1. clean Cu(111) surface, pentakis(dimethylamido)tantalum adsorbed on a full inhibitor layer of acetylacetone (enol) (bound by Hacac → C5H7O2* + ½ H2; 2.7 per nm²), surface cell area 1.48 nm²: transition-state theory on r²SCAN+rVV10 (remark: not checked against measurements; with estimated vibrations) log10 of the rate constant of molecular desorption in s⁻¹ (150 °C) 12.8
2. clean Ru(0001) surface, (1,3-cyclohexadiene)(p-cymene)ruthenium adsorbed on a full inhibitor layer of butanethiol (bound by BuSH → C4H9S* + ½ H2; 5.7 per nm²), surface cell area 1.57 nm²: transition-state theory on r²SCAN+rVV10 (remark: not checked against measurements; with estimated vibrations) log10 of the rate constant of molecular desorption in s⁻¹ (150 °C) 12.3
3. clean (100) surface of TiN, tetrakis(dimethylamido)zirconium adsorbed on a full inhibitor layer of acetylacetone (enol) (bound by Hacac → C5H7O2* + ½ H2; 3.4 per nm²), surface cell area 1.78 nm²: transition-state theory on r²SCAN+rVV10 (remark: not checked against measurements; its electronic state is in doubt; with estimated vibrations) log10 of the rate constant of molecular desorption in s⁻¹ (150 °C) 11.9
4. amorphous Al2O3 with 7.2 OH per 100 Å² of surface, H2 adsorbed on a full inhibitor layer of HCOOH (bound by HCOOH + OH* → CHO2* + H2O; 4.5 per nm²), surface cell area 1.11 nm²: transition-state theory on HSE06-D3(BJ)//r²SCAN+rVV10 (remark: r2SCAN+rVV10 missed its lab check on layers' densities and losses; one patch of a glass that a learned potential made; the slab has a lower form) log10 of the rate constant of molecular desorption in s⁻¹ (150 °C) 12.9, log10 of the rate constant of molecular desorption in s⁻¹ (250 °C) 12.9, log10 of the rate constant of molecular desorption in s⁻¹ (350 °C) 12.9, log10 of the rate constant of molecular desorption in s⁻¹ (450 °C) 12.9
5. AlN(0001) with 75% of the surface Al atoms bearing NH2 and 25% bearing NH3, butanal adsorbed, surface cell area 1.00 nm²: transition-state theory on rev-vdW-DF2//r²SCAN+rVV10 (remark: not checked against measurements; a lower, reacted state exists; the polar slab has an unscreened field) log10 of the rate constant of molecular desorption in s⁻¹ (150 °C) 12.6
6. (2×1)-reconstructed Si0.5Ge0.5(100) with each dimer atom capped by one H, tricarbonyl(trimethylenemethane)ruthenium adsorbed, surface cell area 1.22 nm²: transition-state theory on HSE06-D3(BJ)//r²SCAN+rVV10 (remark: not checked against measurements; one random arrangement of the alloy) log10 of the rate constant of molecular desorption in s⁻¹ (150 °C) 11.6, log10 of the rate constant of molecular desorption in s⁻¹ (250 °C) 12.6
7. clean W(110) surface, tetrakis(dimethylamido)hafnium adsorbed on a full inhibitor layer of N,N-dimethylaniline (bound by PhNMe2 → C8H10N* + ½ H2; 2.0 per nm²), less one molecule per cell,, surface cell area 1.48 nm²: transition-state theory on optB88-vdW//r²SCAN+rVV10 (remark: not checked against measurements; with estimated vibrations) log10 of the rate constant of molecular desorption in s⁻¹ (150 °C) 11.8
8. wz-CoO(0001) with 5.7 bridging OH nm⁻², as a model of the native oxide on cobalt, inhibitor layer of pyridine (bound by pyridine → pyridine*), inhibitor coverage 0.7 nm⁻² (molecules), 1.40 nm² cell: transition-state theory on rev-vdW-DF2//r²SCAN+rVV10 (remark: r2SCAN+rVV10 missed its lab check on layers' densities and losses; this layer may not form; this method nearly closes the oxide's gap) log10 of the rate constant of molecular desorption in s⁻¹ (150 °C) 6.1, log10 of the rate constant of molecular desorption in s⁻¹ (250 °C) 8.2, log10 of the rate constant of molecular desorption in s⁻¹ (350 °C) 9.5, log10 of the rate constant of molecular desorption in s⁻¹ (450 °C) 10.5
9. amorphous SiO2 with 4.1 OH per 100 Å² of surface, (cyclopentadienyl)trimethoxohafnium adsorbed on a full inhibitor layer of (dimethylamino)trimethylsilane (bound by SiMe3(NMe2) + H* → SiC3H9* + C2H7N; 2.8 per nm²), surface cell area 1.45 nm²: transition-state theory on rev-vdW-DF2//r²SCAN+rVV10 (remark: not checked against measurements; one patch of a glass that a learned potential made; the slab has a lower form; with estimated vibrations) log10 of the rate constant of molecular desorption in s⁻¹ (150 °C) 12.7
10. dimerized Si(100)-(2×1) surface saturated with one H atom per dimer atom, GeCl4 adsorbed, surface cell area 1.18 nm²: transition-state theory on optB88-vdW//r²SCAN+rVV10 (remark: not checked against measurements) log10 of the rate constant of molecular desorption in s⁻¹ (150 °C) 11.7, log10 of the rate constant of molecular desorption in s⁻¹ (250 °C) 12.5, log10 of the rate constant of molecular desorption in s⁻¹ (350 °C) 13.0
11. (0001) face of beta-Si3N4 carrying 6.0 silicon-hydrogen bonds and 6.0 NH groups per square nanometre, (dimethylamino)trimethylsilane adsorbed, surface cell area 1.50 nm²: transition-state theory on ωB97M-V//r²SCAN+rVV10 (remark: not checked against measurements) log10 of the rate constant of molecular desorption in s⁻¹ (150 °C) 11.0, log10 of the rate constant of molecular desorption in s⁻¹ (250 °C) 12.3
12. chlorinated m-HfO2(-111) (2.3 terminal Cl/nm², 6.9 bridging Cl/nm²), (dimethylamino)trimethylsilane adsorbed, surface cell area 1.31 nm²: transition-state theory on HSE06-D3(BJ)//r²SCAN+rVV10 (remark: not checked against measurements; includes the strain of a crowded layer) log10 of the rate constant of molecular desorption in s⁻¹ (150 °C) 11.0, log10 of the rate constant of molecular desorption in s⁻¹ (250 °C) 12.2, log10 of the rate constant of molecular desorption in s⁻¹ (350 °C) 13.0